{"formula": "tetragonal Ag2CuCoCa4N2", "sg": "I4/mmm, tetragonal", "xc": "SevenNet-l3i5 (machine-learned potential)", "formation energy [eV per atom]": -0.42}
{"formula": "monoclinic ZrNa2K2Se4", "sg": "C2/m, monoclinic", "xc": "PBEsol", "bulk modulus [GPa]": 19}
{"formula": "Cu2Ga2STe3", "sg": "C2", "case": "+5.4% shear strain between [100] and [010]", "xc": "HSE06", "remark": "without LO-TO splitting", "highest zone-center phonon [cm⁻¹]": 319}
{"formula": "orthorhombic Al3PtRu2", "sg": "Cmmm, orthorhombic", "xc": "PET-OMat-S (machine-learned potential)", "formation energy [eV per atom]": -0.86}
{"formula": "hexagonal LiAgNaSb", "sg": "P63mc, hexagonal", "xc": "AM05", "lowest optical phonon at the zone centre (negative if imaginary) [cm⁻¹]": 40.31}
{"formula": "orthorhombic AlNb5", "sg": "Cmmm, orthorhombic", "xc": "PBEsol", "elastic Debye temperature [K]": 334.6}
{"formula": "Ti3In2Al", "sg": "P4/mmm", "xc": "HSEsol", "density of states within about 0.2 eV of the Fermi level [states/eV per atom]": 0.561}
{"formula": "trigonal LaYO3 (lanthanum yttriate)", "sg": "P-3m1, trigonal", "case": "external pressure of 2.5 GPa", "xc": "r²SCAN", "remark": "without LO-TO splitting", "highest zone-center phonon [cm⁻¹]": 558}